VOCl, neutral O vacancy (Vac_O) in a sheet, periodic cell with 24 atoms by r²SCAN (remark: doubtful) -> E_vac − EF 5.64 eV
Mo3Si (Fm-3m), Al substituting for Si, 1 in 8 by r²SCAN -> density of states N(E) averaged over approximately EF ± 0.4 eV 0.694 states/eV per atom
Sn2Ge6TeSSe6 (Cm) by r²SCAN -> hole eff. mass (directional harmonic avg.) 0.444 m0
InAl2Sc3N6 (Cm) by PET-OMat-S (machine-learned potential) -> volume per atom 10.8 Å³/atom
Sc2YAlO6 (Cm), neutral Sc vacancy (site 1 of 2), 30-atom cell, from the pure elements by GGA-PBEsol -> formation energy E_f 12.50 eV
B4N3P (R-3m) by r²SCAN+D3(BJ) -> volume per atom 11.1 Å³/atom
MgZnSiO4 (I212121), Cd substituting for Zn, 1 in 4 by PBE+D3 -> calculated maximum bandgap in the neighbourhood of the Fermi energy 3.220 eV, calculated occupied-unoccupied gap 3.220 eV
WMoS4 (Cm), sheet, 2 layers by PBE+D3(BJ) -> energy of cleavage 0.56 J m⁻²